Task: estimate the r²SCAN result for La2AgCu (Fm-3m, No. 225).
Answer: a 7.478 Å, theoretical density 7.135 g/cc and ⟨dNN⟩ 3.238 Å